DFT results

| Formula | Case | Functional | Einstein frequency along the stiffest axis (all other atoms fixed) [cm-1] | Einstein wavenumber along the intermediate principal axis (all other atoms fixed) [cm-1] | Single-atom vibrational frequency in the softest direction with all other atoms frozen [cm-1] |
|---|---|---|---|---|---|
| ferroelectric orthorhombic hafnium oxide | defect pair of substitutional strontium on the hafnium site and substitutional silicon on the hafnium site (Sr_Hf–Si_Hf), charge -2, C1 symmetry, atom: the defect's Si, with 4 O as neighbours | r²SCAN | 624 | 569 | 527 |